Calculated properties

CdAlSbTe (R3m), Bi substituting for Te, 1 in 7
functional: MS0
remark: doubtful
total magnetic moment per cell: 0.485 μB
maximum atom-resolved spin moment: 0.096 μB

MgHg2Zn2Te5 (Cm), neutral Zn vacancy (site 2 of 2), vs. pure elements, 30 atoms/cell
functional: r²SCAN
E_f: 2.33 eV

Hf3Rh2NiGa2Al (Cm)
functional: r²SCAN+SOC
N(E) within ~0.4 eV of E_F: 0.446 states/eV per atom

MoMn2Ga(1 1 0) surface (P4/mmm), thickness t = 4.2 Å
functional: SevenNet-0 (machine-learned potential)
surface energy: 1.79 J/m2